Within PET-OMat, DyMg4CuAg4 (P4mm) (temperature: 800) is found to have a mean linear thermal expansion from 300 K to 800 K in dynamics under a universal potential of 26.6 10⁻⁶/K and a largest less least expansion among the cell's axes, from 300 K to 800 K, in dynamics under a universal potential of 20.7 10⁻⁶/K.